DFT results

HSE06 predicts that the Sn₂BeMgAs₄ (1 0 0) surface (I-4) (d_slab = 5.8 Å) has an electron affinity of 4.03 eV.
r2SCAN predicts that the Hg₂SnCs₂Te₄ (1 0 0) surface (C2/m) (d_slab = 8.1 Å) has an electron affinity of 3.21 eV.
r2SCAN gives the ZnRbP (11-20) surface (P-6m2) (d_slab = 6.1 Å) an electron affinity of 2.26 eV.
PBEsol predicts that the thortveitite-type calcium pyroarsenate (1 1 0) surface (d_slab = 5.5 Å) (remark: doubtful: the cells may differ in a second way, such as a distortion that only some of them made, so their differences needn't come from the stated change) has an electron affinity of 3.18 eV.
PBEsol gives the (11-20) surface plane of lithium hexafluoroplumbate (Li₂PbF₆) (P-31m) (d_slab = 10.1 Å) an electron affinity of 7.16 eV.
PBEsol gives the Zn₂CaRb₂Se₄ (0 1 0) surface (C2/m) (d_slab = 4.1 Å) an electron affinity of 2.18 eV.
PBE0@PBE predicts that the InNaSe₂ (11-20) surface (R-3m) (d_slab = 7.9 Å) has an electron affinity of 3.06 eV.
r2SCAN gives the HCdOF (0 1 0) surface (Pmn2₁) (d_slab = 11.0 Å) an electron affinity of 4.41 eV.
HSE06 gives a (110)-oriented slab of Ga₂NP (roughly 9 angstroms thick, using the ordered phase's crystallographic axes, outermost phosphorus atoms replaced by antimony) an electron affinity of 3.47 eV.
sX-LDA predicts that the (100) surface of BaZnOS (Pca21) (12.5 Å film) has an electron affinity of 2.19 eV.
r2SCAN gives a two-dimensional (2D) nanosheet of Al₆Te₅Se (remark: doubtful) an electron affinity of 3.15 eV.
sX-LDA gives the ZnCd₂S₂Te (1 0 0) surface (Imm2) (d_slab = 6.2 Å) (remark: doubtful: the cells may differ in a second way, such as a distortion that only some of them made, so their differences needn't come from the stated change) an electron affinity of 4.00 eV.
HISS+SOC predicts that a two-dimensional (2D) nanosheet of cadmium iodide (CdI₂) (P-3m1) (number of layers: 2) has an electron affinity of 3.58 eV.
HSE06+D3 gives a two-dimensional (2D) nanosheet of Bi₂Sb₄S₃Te₆ (Cm) (number of layers: 2) an electron affinity of 4.51 eV.
r2SCAN gives the (010) surface of Y2CrMnO6 (P21/c) (5.6 Å film) (remark: not the ground state) an electron affinity of 3.50 eV.
LDA gives a two-dimensional (2D) nanosheet of gallium(III) sulfide (Ga₂S₃) (Cmc2₁) (number of layers: 2) an electron affinity of 5.02 eV.
r²SCAN+D3(BJ) predicts that a two-dimensional (2D) nanosheet of ZnPS₃ (R-3) (1-layer) has an electron affinity of 3.60 eV.
r2SCAN gives the SnY₂Te₄ (0 0 1) surface (C2/m) (d_slab = 20.3 Å) an electron affinity of 4.50 eV.
LDA predicts that the Zn₂Hg₂CdTe₅ (1 0 0) surface (I-4m2) (d_slab = 6.7 Å) has an electron affinity of 3.88 eV.
WC gives the Cs₂TeCl₄Br₂ (1 0 1) surface (I4/mmm) (d_slab = 12.2 Å) an electron affinity of 3.45 eV.
LDA gives a two-dimensional (2D) nanosheet of CdTlF₂Br (P4mm) (1-layer) (remark: doubtful) an electron affinity of 2.33 eV.
MGGAC predicts that the InSbTe₂ (11-20) surface (R3m) (d_slab = 8.6 Å) has an electron affinity of 4.10 eV.
r2SCAN predicts that the (001) surface of SrMgSn (Pnma) (4.4 Å film) has an electron affinity of 1.89 eV.
PBEsol predicts that the (0 0 1) surface plane of yttrium disulfide (YS₂) (P2₁/c) (d_slab = 15.4 Å) has an electron affinity of 4.06 eV.